First-principles data

* Cd3Hg2S4Se (1110) surface (I-4m2), Cd3Hg2S4Se-terminated, with Cd3Hg2S4Se beneath, from the bulk band edges: HSE06 ionization energy 6.13 eV